Calculated properties

| crystal | space group | case | theory | remark | result |
|---|---|---|---|---|---|
| freestanding ZrO2 membrane with (110) faces and 16 cation layers, derived from the monoclinic P21/c polymorph | - | clean slab | one-shot HSE06 on r2SCAN+rVV10 orbitals and geometries | this method missed its lab check; the k-mesh can miss a band edge | IP (bulk VBM, average of both sides) 6.85 eV |
| α-cristobalite SiO2(101) surface with 4.9 single silanols/nm² | - | etch step (*O)3SiF + SF4(g) → (*O)2SiF2 + *OSF3 (SF4 breaking the Si-O back bond), 1.63 nm² slab model | transition-state theory on HSE06-D3(BJ)//r2SCAN+rVV10 with a ωB97M-V cluster correction | r2SCAN+rVV10 missed its lab check on barriers | base-10 logarithm of the reaction rate in s⁻¹ per unoccupied site, starting from the gaseous reactant at 1 Torr and 25 °C -14.9; base-10 logarithm of the reaction rate in s⁻¹ per unoccupied site, starting from the gaseous reactant at 1 Torr and 250 °C -8.3; base-10 logarithm of the reaction rate in s⁻¹ per unoccupied site, starting from the gaseous reactant at 1 Torr and 600 °C -4.6; log₁₀ of the surface reaction rate constant k (s⁻¹) from the adsorbed state at 25 °C -11.5; log₁₀ of the surface reaction rate constant k (s⁻¹) from the adsorbed state at 250 °C -1.6; log₁₀ of the surface reaction rate constant k (s⁻¹) from the adsorbed state at 600 °C 3.7 |
| orthorhombic zirconium diantimonide | Pnnm | structure optimized with r2SCAN, axes chosen so that b > a > c | DFT (r2SCAN) | - | ballistic conductance per unit area across the (001) plane 0.0884 ×10¹⁵ S/m²; ballistic conductance per unit area across the (100) plane 0.0678 ×10¹⁵ S/m²; ballistic conductance per unit area across the (010) plane 0.118 ×10¹⁵ S/m²; ballistic conductance per unit area across the (110) plane 0.0845 ×10¹⁵ S/m²; ballistic conductance per unit area across the (101) plane 0.0879 ×10¹⁵ S/m²; ballistic conductance per unit area across the (011) plane 0.0911 ×10¹⁵ S/m² |
| beta-silicon nitride | - | Ta atom occupying a Si lattice site, charge 0, spin 1/2, about Cs symmetry, nucleus: Si with 4 N at 1.70 to 1.73 Å, 3.2 Å from the atom with the most spin | hybrid DFT (HSE06) | - | local spin population from Voronoi analysis 0.007 electrons; net s-electron spin within the atom's projector augmented-wave sphere 0.003 electrons; site-projected net spin of p character (PAW sphere) 0.005 electrons; Nd↑ − Nd↓ in the atom's PAW sphere 0.001 electrons |
| the 180° domain wall on (21-30) in wurtzite Al0.954Sc0.046N | - | an IDB* with a kink every 2½ cells, whose step moves those kinks, one random arrangement of 216 sites | r2SCAN+rVV10 | not checked against measurements | domain wall energy per unit area 264 mJ/m² |
| H atom transfer from adsorbed SiH3CH3 to the Si-terminated CoSi2(111) surface, leaving SiH2CH3* | - | - | rev-vdW-DF2 | not checked against measurements | reaction energy for separately adsorbed reactants and products -0.95 eV |
| gaseous PPhCl2 | - | name: dichloro(phenyl)phosphine | ωB97M-V without VV10//ωB97X-D3(BJ) | - | dipole moment μ 2.82 D |
| glassy In2O3 | - | In atom (bonded to 6 O at 2.13 to 2.42 Å), defect-free, melt-quenched sample 3 | r2SCAN with semicore states | such values missed their lab check, which had only other elements; a learned potential made the glass | ¹¹⁵In NMR quadrupolar coupling parameter C_Q 140 MHz |
| the reaction Ir(CH2CHCH2)* + H* → Ir* + CH3CHCH2* on Ir(111) | - | - | RPBE//rev-vdW-DF2 | this method puts whole depositions too far uphill | reaction energy for separately adsorbed reactants and products 1.24 eV |
| dimerized Si(100)-(2×1) with one terminal Si-F bond per dimer atom | - | etch step (*Ge)(*Si)SiF2 + HF(g) → (*Ge)SiF3 + *SiH (HF breaking the Si-Si back bond; once the site has reacted with 1 F2; Ge in place of one of the site's Si neighbours), 1.18 nm² slab model | transition-state theory on rev-vdW-DF2//r2SCAN+rVV10 | r2SCAN+rVV10 missed its lab check on barriers | base-10 logarithm of the reaction rate in s⁻¹ per unoccupied site, starting from the gaseous reactant at 1 Torr and 25 °C -13.7; base-10 logarithm of the reaction rate in s⁻¹ per unoccupied site, starting from the gaseous reactant at 1 Torr and 250 °C -6.6; base-10 logarithm of the reaction rate in s⁻¹ per unoccupied site, starting from the gaseous reactant at 1 Torr and 600 °C -2.8; log₁₀ of the surface reaction rate constant k (s⁻¹) from the adsorbed state at 25 °C -8.2; log₁₀ of the surface reaction rate constant k (s⁻¹) from the adsorbed state at 250 °C 0.6; log₁₀ of the surface reaction rate constant k (s⁻¹) from the adsorbed state at 600 °C 5.3 |
| activated complex through which SiHCl3 and Si2H6 exchange ligands in the gas phase to form SiH2Cl2 and SiH3SiH2Cl | - | reaction path with 2S+1 = 1 | ωB97X-D3(BJ) | - | length of the forming Si–Cl bond 2.46 Å; Mayer bond order of the incipient Si···Cl bond 0.51 |
| In-Ga-Zn oxide (amorphous, 4:2:3 metal atomic ratio) | - | O atom (bonded to 1 In, 1 Ga and 1 Zn at 1.84 to 2.10 Å), defect-free, melt-quenched sample 4 | DFT (r2SCAN) | such values missed their lab check; a learned potential made the glass | ¹⁷O NMR quadrupolar coupling parameter C_Q 4.54 MHz; EFG asymmetry parameter η 0.31 |
| Sn on Ge's site in free-standing monolayer GeSe (puckered) | - | - | r2SCAN+rVV10 | not checked against measurements | formation energy when neutral (from α-Sn and diamond-structure Ge) -0.43 eV |
| amorphous In-Ga-Zn oxide (In:Ga:Zn = 4:1:1) | - | O atom (bonded to 2 In and 1 Zn; 3.13 Å from the defect) at an O vacancy holding one H (charge -1; as H on metal; the missing O was bonded to 3 In and 1 Zn; nearest metals Ga at 1.7 Å, In at 1.7 Å, In at 2.5 Å, In at 2.9 Å and Zn at 3.2 Å) | DFT (r2SCAN) | not checked against measurements; a learned potential made the glass; metals trap two of the electrons, and in HSE06 such forms are almost never as stable as charge +1; without the cell's charged background, about 0.2 eV higher per unit of positive charge; with the core hole its sign may differ | initial-state oxygen 1s core-electron binding energy minus its mean value in the film without defects 0.04 eV; initial-state oxygen 1s core-electron binding energy minus that of the same atom without the defect 0.16 eV |
| reactant complex (RC) for the ligand-exchange reaction RhCl(CO)2 + AlH3 → RhH(CO)2 + AlH2Cl in the gas phase | - | spin singlet | PBE0-D3(BJ)//ωB97X-D3(BJ) | not checked against measurements | H(298 K) − ΣH(free reactants, 298 K) -151.2 kJ mol⁻¹ |
| 8-formula-unit anatase TiO2 cell containing 1 Bi_Ti and 1 F_O | - | most stable configuration found, fully relaxed cell, P1 symmetry, ideal anatase axes with a ≤ b | DFT (PBEsol) | the same calculation in PBEsol on the r2SCAN+rVV10 structure missed its lab check; functionals give different space groups | optical dielectric constant along the a axis 6.04; ion-clamped dielectric constant along b 6.64; optical-frequency dielectric constant for E ∥ c 6.23 |
| an adlayer of NH2 on Rh(211) | - | 1.07 nm² cell | optB88-vdW//rev-vdW-DF2 | the surface itself rearranges; at best metastable in rev-vdW-DF2 | adlayer formation energy per adsorbate at 17.8/nm², with gaseous NH3 and H2 as reference states 0.45 eV |
| amorphous InGaZnO4 surface with OH at an areal density of 6.9 nm⁻² | - | N atom (bonded to 2 C and Hf; accepting an H bond from O; one of 2 alike) of intact adsorbed Hf(NMe2)4, surface coverage 0.86 nm⁻² | HSE06 ΔSCF on r2SCAN+rVV10 geometries | not checked against measurements; one small patch, and a learned potential made the glass; the surface is metastable, as it has a lower form | N 1s XPS chemical shift vs. N bonded to 2 C and one Hf in gaseous tetrakis(dimethylamido)hafnium -0.42 eV |
| gaseous isopropoxodimethylindium (InMe2(OiPr)) | - | C atom (bonded to H, O and 2 C), in the isolated-molecule limit | r2SCAN+rVV10 | - | C–H bond length 1.11 Å; C–O bond length 1.41 Å; carbon–carbon bond length 1.52 Å |
| clean copper (111) surface | - | reaction [C4H9S]* + HfCp(NMe2)3 → NMe2* + [C4H9S]Hf(C5H5)(NMe2)2* (HfCp(NMe2)3 = (cyclopentadienyl)tris(dimethylamido)hafnium) at a full inhibitor layer of diethyl sulfide (bound by Et2S → C4H9S* + ½ H2; 2.7 per nm²), less one molecule per cell,, slab cell with a surface area of 1.48 nm² | rev-vdW-DF2//r2SCAN+rVV10 | not checked against measurements; an unconfirmed saddle | apparent barrier (transition state vs. separated reactants) 1.33 eV; ETS − EIS, with the adsorbed state as initial state (IS) 2.13 eV |
| amorphous In-Ga-Zn oxide (In:Ga:Zn = 3:1:2) | - | O atom (bonded to 2 In and 1 Zn; 3.33 Å from the defect) at an O vacancy (charge +2; the missing O was bonded to 1 In, 2 Ga and 1 Zn; nearest metals Zn at 2.0 Å, In at 2.1 Å, Ga at 2.2 Å, Ga at 2.3 Å and In at 3.7 Å) | HSE06 on r2SCAN geometries | such values missed their lab check; a learned potential made the glass; includes a lasting rearrangement of the glass | ¹⁷O NMR quadrupolar coupling parameter C_Q 5.83 MHz |
| single Li atom on freestanding pristine monolayer 1H-NbS2 | - | activated state for permeation through the membrane | rev-vdW-DF2 | - | vertical distance from the sheet midplane 0.00 Å; Bader charge of Li 0.79 e; Hirshfeld moment on Li 0.00 μ_B; net spin moment 0 μ_B; d_min(Li–Nb) 2.24 Å; d_min(Li–S) 2.42 Å |
| a-In-Ga-O (cation ratio In:Ga = 1:1) | - | O atom (bonded to 3 In; 2.71 Å from the defect) at an O vacancy holding two H (charge 0; as two H on metals; the missing O was bonded to 2 In and 1 Ga; nearest metals Ga at 1.9 Å, In at 2.1 Å, In at 2.2 Å, Ga at 3.6 Å and In at 3.7 Å) | LAK on r2SCAN geometries | such values missed their lab check; a learned potential made the glass | ¹⁷O NMR quadrupolar coupling parameter C_Q 4.18 MHz |
| Ru(0001) with 4.0 O/nm² on the terrace | - | etch step *RuO + *O → RuO2(g) (the Ru is an adatom, and takes O from the terrace), A = 1.01 nm² per surface cell | r2SCAN+rVV10 | - | ZPVE correction to the reaction barrier -0.03 eV |
| CoCl2(10-14) | - | reaction Co* + PEt3(g) → Co(PEt3)* at a top Co atom (originally bonded to 5 Cl), A = 1.49 nm² per surface cell | r2SCAN+rVV10 | not checked against measurements; another spin state is close in energy | reaction energy for uptake of the ligand -1.64 eV |
| interstitial Cl in amorphous In-Zn oxide (In:Zn = 1:1) | - | at a site where it rests at charge -1 as a chloride ion, with Cl bonded to Zn at 2.33 Å, Zn at 2.48 Å, Zn at 2.48 Å, In at 2.90 Å, Fermi level at the conduction band minimum, against ½Cl2 | hybrid DFT (HSE06) | a learned potential made the glass; not checked against measurements; one site in one model; includes a lasting rearrangement of the glass | energy required to form the defect in charge state -1 -0.03 eV |
| dissociation of adsorbed MoO2Br2 into adsorbed MoOBr2 and O on Mo(321) | - | - | harmonic transition-state theory on RPBE//rev-vdW-DF2 | it probably has a faster way to split; further bonds break past the saddle | log10 of the rate constant of the forward reaction in s⁻¹ at 200 °C 10.6; log10 of the rate constant of the forward reaction in s⁻¹ at 300 °C 11.0; log10 of the rate constant of the forward reaction in s⁻¹ at 400 °C 11.3; log10 of the reactive sticking probability at 300 °C 0.0 |
| Zn(OH)(H2O)2–OIn(OH)2(H2O) molecule in water | - | before any attack on the bond shown by the dash, its lowest tautomer has a proton moved | B3LYP-D4/C-PCM | - | Zn–O distance to the leaving group 1.995 Å |
| a-In-Zn-O (cation ratio In:Zn = 5:1) | - | O atom (bonded to 3 In and 1 Zn at 2.06 to 2.16 Å), defect-free, melt-quenched sample 1 | r2SCAN with semicore states | such values missed their lab check; a learned potential made the glass | ¹⁷O NMR quadrupolar coupling parameter C_Q -1.96 MHz |
| clean InP(110) with adsorbed TiCl4 | - | coverage 0.68 × 10¹⁴ cm⁻², molecular state | r2SCAN+rVV10 | - | net Bader charge of the adsorbate -0.45 e; vacuum energy level shift on adsorption 0.47 eV |
| cleavage of CH2CHCH* into C2H2* and CH2* on MnP-type RhSi(011) terminated by Si (axis convention b < a < c) | - | - | r2SCAN+rVV10//rev-vdW-DF2 | not checked against measurements | reaction energy for separately adsorbed reactants and products 0.65 eV |
| Ge in place of one Ru atom 4.2 Å below the Al/Ru-terminated RuAl(110) surface | - | - | rev-vdW-DF2 | - | h_Ge above the clean-surface top atomic plane -4.10 Å; off-center displacement of Ge 0.13 Å; nearest Ge–Al separation 2.69 Å; nearest Ge–Ru separation 2.78 Å; Bader charge on Ge -0.77 e; maximum atomic displacement d_max in the host 0.21 Å |